According to PBEsol, a neutral Ag vacancy (site 2 of 4) in AgAl (I4mm) (24-atom cell) has a density of states within about 0.4 eV of the Fermi level of 0.362 states/eV per atom.